HSE06 run on La3Ti4O12 in Pnma finished: calculated least direct gap = 0.49 eV
HSE06 run on tetragonal AuGaS2 in I-42d, #122 finished: calculated least direct gap = 1.01 eV, calculated band gap with spin-orbit coupling = 0.89 eV, calculated least direct gap with spin-orbit coupling = 0.89 eV
HSE06 run on triclinic C14H8CuN6O2 in P-1, #2 finished: calculated least direct gap = 2.58 eV
HSE06 run on monoclinic C14H8Br2S2 in C2/c, #15 finished: calculated least direct gap = 3.79 eV, calculated band gap with spin-orbit coupling = 3.74 eV
HSE06 run on monoclinic PbH3SBr3 in Cm, #8 finished: calculated least direct gap = 3.72 eV, calculated band gap with spin-orbit coupling = 2.74 eV, calculated least direct gap with spin-orbit coupling = 2.93 eV
r2SCAN run on monoclinic K2Na3H5 in C2/m, #12 finished: calculated least direct gap = 3.92 eV
HSE06 run on orthorhombic Ba2ZnAlF9 in Pnma, #62 finished: calculated least direct gap = 8.36 eV, calculated band gap with spin-orbit coupling = 8.34 eV
HSE06 run on Na4CdZnSi4O12 in C2 finished: calculated least direct gap = 5.40 eV, calculated band gap with spin-orbit coupling = 5.23 eV
r²SCAN+rVV10 run on KAgScCl5 in C2/c finished: calculated least direct gap = 3.02 eV
HSE06 run on triclinic Tl2TeS8 in P-1, #2 finished: calculated least direct gap = 1.98 eV, calculated band gap with spin-orbit coupling = 1.89 eV, calculated least direct gap with spin-orbit coupling = 1.96 eV
HSE06 run on monoclinic KIrF5 in C2/c, #15 finished: calculated least direct gap = 2.50 eV
r²SCAN+rVV10 run on triclinic C6H7CdI2NO in P-1, #2 finished: calculated least direct gap = 2.97 eV, calculated band gap with spin-orbit coupling = 2.80 eV
HSE06 run on VO(AsO4) in Pna21 finished: calculated least direct gap = 3.35 eV, calculated band gap with spin-orbit coupling = 3.31 eV
HSE06 run on CsRb3Cu2As2 in Pm finished: calculated least direct gap = 1.63 eV, calculated band gap with spin-orbit coupling = 1.62 eV
HSE06 run on Tl3Ce2USe6 in C2/m finished: calculated least direct gap = 1.54 eV
r2SCAN run on monoclinic Sr5W3O14 in Cc, #9 finished: calculated least direct gap = 3.06 eV, calculated band gap with spin-orbit coupling = 2.79 eV
r²SCAN+rVV10 run on triclinic C26H22N2O10S2 in P-1, #2 finished: calculated least direct gap = 2.67 eV
r²SCAN+rVV10 run on monoclinic C5H6ClN3 in P2_1/c, #14 finished: calculated least direct gap = 3.44 eV
HSE06 run on monoclinic Mg2CrNb2O8 in C2/c, #15 finished: calculated least direct gap = 1.79 eV
HSE06 run on trigonal Rb3Zn2MnF9 in P-3m1, #164 finished: calculated least direct gap = 4.90 eV
r2SCAN run on orthorhombic calcium thiosilicate (Ca2SiS4) in Ama2, #40 finished: calculated least direct gap = 3.61 eV
HSE06 run on Ca2PbBr6 in C2/m finished: calculated least direct gap = 4.35 eV, calculated band gap with spin-orbit coupling = 3.67 eV, calculated least direct gap with spin-orbit coupling = 3.71 eV
HSE06 run on triclinic K3Sb4O10(BO3) in P-1, #2 finished: calculated least direct gap = 4.07 eV, calculated band gap with spin-orbit coupling = 3.97 eV, calculated least direct gap with spin-orbit coupling = 4.08 eV
HSE06 run on C20H18O in P-1 finished: calculated least direct gap = 3.35 eV, calculated band gap with spin-orbit coupling = 3.27 eV
HSE06 run on monoclinic Bi2CuPdO6 in P2_1/c, #14 finished: calculated least direct gap = 1.91 eV, calculated band gap with spin-orbit coupling = 1.78 eV
r²SCAN+rVV10 run on triclinic C24H38N6O4P2PdS4 in P-1, #2 finished: calculated least direct gap = 2.34 eV
HSE06 run on monoclinic magnesium chloride diammoniate (Mg(NH3)2Cl2) in C2/m, #12 finished: calculated least direct gap = 6.37 eV, calculated band gap with spin-orbit coupling = 6.37 eV
HSE06 run on Rb5US6 in C2/m finished: calculated least direct gap = 0.29 eV
r²SCAN+U run on Cs3Hg2NiF9 in P-3m1 finished: calculated least direct gap = 2.25 eV, calculated band gap with spin-orbit coupling = 1.81 eV
r²SCAN+rVV10 run on tetragonal AuAlTe2 in P4_2/m, #84 finished: calculated least direct gap = 2.45 eV, calculated band gap with spin-orbit coupling = 1.94 eV
HSE06 run on rhombohedral Sr3SmRhO6 in R-3c, #167 (remark: 4f levels left out) finished: calculated least direct gap = 4.01 eV
HSE06 run on cubic NbIrCuAl in F-43m, #216 finished: calculated least direct gap = 1.57 eV, calculated band gap with spin-orbit coupling = 0.50 eV, calculated least direct gap with spin-orbit coupling = 1.45 eV